Computed values

Calculations on N at the Σ5 (310)[001] symmetric tilt grain boundary in fcc Au (most stable site, one solute atom per 0.54 nm²) with DFT (r2SCAN) yield a r_min(N–Au) measured from the solute of 2.08 Å, a N solute charge from Bader analysis of -0.77 e and a Voronoi volume of the N solute of 14.0 Å3.